Within HSE06 hybrid DFT, Sc_{Sn} in tetragonal RhSn2 (space group I4/mcm, #140) (1 in 16) is found to have a substitution energy E_sub of -1.54 eV.
Within optPBE-vdW, Sn_{Mo} in trigonal MoN (space group P3m1, #156) (1 in 18) (remark: doubtful: it includes the strain energy of another functional's geometry) is found to have a substitution energy E_sub of 3.31 eV.